Mg2Pd2In3 in C2/m by DFT-LDA (remark: doubtful: it includes the strain energy of another functional's geometry) -> ΔHf -0.46 eV atom⁻¹
Sc4GaC2Bi in P-6m2 by r²SCAN+D3(BJ) -> volume 17.7 A^3/atom
La4RhO7 in C2/m, neutral La self-interstitial, 36-atom supercell by r²SCAN -> maximum host-atom displacement Δr_max 1.819 angstrom
MgLa2GeO6 in R-3, Pt-for-Ge substitution, 1 of 4 replaced by r²SCAN+rVV10 -> theoretical maximum gap around the Fermi energy 3.640 eV, theoretical HOMO-LUMO gap 3.640 eV
Al2BPAs2 in P3m1 by HSE -> theoretical Eg^dir 1.095 eV, directional harmonic mean hole mass ⟨1/mh*⟩⁻¹ 0.273 m_e
Sc8AsP3Se4 in R-3m by HSE -> theoretical band-gap energy 0.00 eV
Mg5In in C2, Zn-for-Mg substitution (site 5 of 5), 1 of 50 replaced by GGA-PBEsol -> DOS near EF (about ±0.4 eV) 0.406 states/eV per atom
Ti6CSb in R-3, Bi-for-Sb substitution, 1 of 4 replaced by SG4 (remark: doubtful: it includes the strain energy of another functional's geometry) -> substitutional energy 0.97 eV